[DFT (PBEsol)] Zr2GeSiO8 (#143), uniaxially strained by -0.75% along [11-20]: mean transverse strain = 0.218 %
[DFT (PBEsol)] MgSi2 (#166), uniaxially strained by +1.6% along [0001]: mean transverse strain = -0.253 %
[DFT (PBEsol)] CoNiSi4 (#166), uniaxially strained by +1.5% along [0001]: mean transverse strain = -0.337 %
[DFT (PBE)] MnFe2CoNi8 (#123), uniaxially strained by -4.5% along [001]: mean transverse strain = 1.856 %
[DFT (PBEsol)] Cs6OCl4 (#167), uniaxially strained by -0.8% along [11-20]: mean transverse strain = 0.206 %
[DFT (PBEsol)] ScInO3 (#155), uniaxially strained by +1% along [1-100]: mean transverse strain = -0.353 %
[DFT (r2SCAN)] InH2F (#123), uniaxially strained by +1.5% along [001]: mean transverse strain = -0.149 %
[rev-vdW-DF2] ordered W0.5Mo0.5Te2 (#164), uniaxially strained by +1% along [0001]: mean transverse strain = -0.068 %
[DFT (PBE)] Ta3Nb3Ru2C4 (#164), uniaxially strained by +2% along [1-100]: mean transverse strain = -0.504 %
[rev-vdW-DF2] ordered WS1.75Se0.25 (#156), uniaxially strained by -1% along [11-20]: mean transverse strain = 0.182 %
[PBE+D3(BJ)] ordered W0.5Mo0.5S2 (#160), uniaxially strained by -0.75% along [1-100]: mean transverse strain = 0.161 %
[DFT (PBEsol)] Ba2La2MnO6 (#139), uniaxially strained by -0.5% along [110]: mean transverse strain = 0.185 %